DFT results

At the r2SCAN level, a Pb-for-Pt substitution (PbPt) (site 1 of 2) in D0c AlPt$_3$ (on 1 of 24 sublattice sites) shows a lattice parameter along the a axis of 5.543 Å, a cell length c of 7.836 Å, a doped-site bond distance d$_{avg}$, averaged over the 12 nearest neighbours of 2.855 Å and a ΔV/V (per-atom volumes) of 2.002 %.

According to r2SCAN, a Ge-for-Sb substitution (GeSb) (next to 2 B and 2 Ga) in Ga$_4$BAs$_3$Sb$_2$ [No. 8] (on 1 of 10 sublattice sites) has a lattice parameter along the a axis of 13.30 Å, a unit-cell parameter b of 3.955 Å, a cell length c of 9.828 Å, a doped-site bond distance d$_{avg}$, averaged over the 4 nearest neighbours of 2.328 Å and a ΔV/V (per-atom volumes) of -1.103 %.